DFT results

crystal, space group, system, theory, result
monoclinic Ba2ZnO2Br2, C2/m, -, MACE-MPA-0 (machine-learned potential), compression modulus 31 GPa
orthorhombic MgCrO4, Cmcm, -, DD-r²SCANH, calculated bandgap 4.6 eV
Y2Se3, R-3c, -, r²SCAN, lowest optical-branch frequency at the BZ center (negative for an imaginary mode) 64.83 1/cm; ε_∞ (isotropic average) 6.328; directionally averaged long-wavelength refractive index 2.515; birefringence n_∥ − n_⊥ relative to the optic axis -0.002
monoclinic Mg2Cd4SeSTe4, C2, -, r²SCAN, hole effective mass (harmonic mean over directions) 0.491 m0; shear modulus (VRH average) 17.43 GPa; E_VRH 46.75 GPa; highest zone-center phonon frequency of the computed cell 288.2 1/cm; formation energy referenced to the C2 phases of MgCd2SeTe2 and MgCd2STe2 -0.176 meV per atom; VRH Poisson's ratio 0.341
cubic CaPdAg4, F-43m, "+1% (111) biaxial strain, out-of-plane dimension fixed", HSE06, calculated bandgap 0.0 eV
Cs2P2SO5, Imm2, "+2% biaxial strain in the (001) plane, other dimensions held", HISS, calculated smallest valence-to-conduction band gap at the same k-point 6.239 eV
tetragonal CdZnGe2Bi4, I-4, under biaxial strain of -3% in the (001) plane, rMS-RPBEl, density of states N(E) averaged over approximately E_F ± 0.2 eV 0.133 states/eV per atom
rhombohedral Sr2AsPS6, R3, -, r²SCAN+D3(BJ), elastic constant C13 8.81 GPa; elastic constant C33 25.08 GPa; elastic constant C44 2.17 GPa; VRH Poisson's ratio 0.371